HfCp(NMe2)3 adsorbed on TiN(111), with a full layer of NH in the places of the next N, molecular adsorbate, areal density 0.68 nm⁻² / r2SCAN+rVV10 (remark: an idealized termination) / deformation energy of the surface 0.04 eV / deformation energy of the adsorbate 0.05 eV / interaction energy of the deformed adsorbate and surface -0.96 eV / nonlocal dispersion term of the adsorption energy -0.71 eV
thiophene adsorbed on α-cristobalite SiO2(101) with 4.9 single silanols per nm², coverage 0.61 per nm², intact / r2SCAN+rVV10 / deformation energy of the surface 0.09 eV / deformation energy of the adsorbate 0.00 eV / interaction energy of the deformed adsorbate and surface -0.64 eV / nonlocal dispersion term of the adsorption energy -0.23 eV
Ta(NMe2)5 adsorbed on AlN(0001), with NH2 on three in four of the top Al atoms and NH3 on the rest, molecular adsorbate, areal density 1.00 nm⁻² / r2SCAN+rVV10 (remark: the slab has an unscreened polarization field) / deformation energy of the surface 0.00 eV / deformation energy of the adsorbate 0.06 eV / interaction energy of the deformed adsorbate and surface -0.82 eV / nonlocal dispersion term of the adsorption energy -0.68 eV
iPrOH adsorbed on hydroxylated anatase TiO2(001), with 4.7 terminal OH per nm², molecular adsorbate, areal density 0.78 nm⁻² / r2SCAN+rVV10 (remark: the real surface's reconstruction is left out) / deformation energy of the surface 0.44 eV / deformation energy of the adsorbate 0.09 eV / interaction energy of the deformed adsorbate and surface -1.47 eV / nonlocal dispersion term of the adsorption energy -0.31 eV